DFT results

1. CaBaSbBr (R-3m, No. 166), neutral Sb$_{i}$, 32-atom supercell, elemental reference states: r²SCAN+D3(BJ)-ATM (remark: doubtful: it includes the strain energy of another functional's geometry) formation enthalpy 1.09 eV
2. Sn$_3$Pd$_4$LaBa$_2$ (P-4m2, No. 115), neutral V$_{Pd}$ (site 3 of 3), 30-atom supercell, elemental reference states: PBEsol formation enthalpy 1.47 eV
3. In$_8$P$_5$Sb$_3$ (Pm, No. 6), neutral P$_{Sb}$ (site 2 of 3), 32-atom supercell, elemental reference states: PBEsol formation enthalpy -0.47 eV
4. InY$_3$O (P6$_3$/mmc, No. 194), neutral V$_{In}$, 30-atom supercell, elemental reference states: r2SCAN formation enthalpy 4.42 eV
5. PdPbF$_4$ (I4/mcm, No. 140), neutral Pd$_{i}$, 24-atom supercell, elemental reference states: HSE06 formation enthalpy 2.21 eV
6. Cu$_2$RbBr$_3$ (Cmcm, No. 63), neutral V$_{Cu}$, 24-atom supercell, elemental reference states: r²SCAN+D3(BJ) (remark: doubtful: it includes the strain energy of another functional's geometry) formation enthalpy -0.09 eV
7. Cd$_3$MgSeTe$_3$ (Pmm2, No. 25), neutral V$_{Te}$ (site 1 of 3), 32-atom supercell, elemental reference states: PBEsol formation enthalpy 2.55 eV
8. Ru$_4$YLa (F-43m, No. 216), neutral V$_{Y}$, 24-atom supercell, elemental reference states: rev-vdW-DF2 (remark: doubtful: it includes the strain energy of another functional's geometry) formation enthalpy 3.11 eV